First-principles data

hybrid DFT (HSE06) gives a silicon atom occupying a germanium lattice site (Si_{Ge}) in LaIr2GeP [Cmme] (site fraction 1/6) a substitution energy of -0.54 eV.